DFT results

Mo [Im-3m], step along [010] on the (100) surface, unreconstructed, one layer high, from the vicinal (901) surface with terraces 14.1 Å wide, for the Mo atom with 11 neighbours within 3.25 Å / DFT-PBEsol / outward relaxation perpendicular to the vicinal surface relative to the bulk-terminated position: 0.02 angstrom / mean signed deviation of bond lengths from their bulk values: -1.1 % / εd − EF (occupied states only): -2.46 eV
an adlayer of CO on Ni/Si-terminated NiSi(111), 1.16 nm² cell / rev-vdW-DF2 (remark: not checked against measurements; the surface itself rearranges; at best metastable in rev-vdW-DF2; a forced packing, past saturation) / E_ads per adsorbate at 12.1 nm⁻² (average, negative = bound): -0.57 eV
Ru (0001), bare, reaction Ru(tmm)(CO)3 → Ru(tmm)(CO)2* + CO* (Ru(tmm)(CO)3 = tricarbonyl(trimethylenemethane)ruthenium) at a full inhibitor layer of butanal (bound by butanal → C4H7O* + ½ H2; 3.8 per nm²), cell footprint 1.57 nm² / optB88-vdW//r²SCAN+rVV10 (remark: not checked against measurements; the inhibitors move aside, over an unknown barrier) / energy of the adsorbed products relative to the separated reactants: -0.57 eV
gaseous Mo(CO)3(PH3)⁺, doublet, cation of: tricarbonyl(phosphine)molybdenum / ωB97X-D3(BJ) / shortest centre–ligand Mo–C bond distance: 1.960 angstrom / largest Mo–C separation between centre and ligand: 2.097 angstrom / Mo-P internuclear distance: 2.521 angstrom / narrowest C–Mo–C angle: 81 deg / largest C–Mo–C bond angle: 96 deg / min ∠C-Mo-P: 87 deg